Simulation summary

| crystal | symmetry | system | theory | remark | ¹¹⁵In nuclear quadrupole coupling constant [MHz] |
|---|---|---|---|---|---|
| bixbyite In2O3 | Ia-3 | Tc on In's site, charge +3, spin 1/2, on the In site with 6 O at a mean 2.19 Å, about C2 symmetry, nucleus: In with 5 O at 2.08 to 2.20 Å, 3.48 Å from the atom with the most spin, mean of 2 alike | PBEsol on HSE06 geometries | the sign means little, as η is near 1 | 79.1 |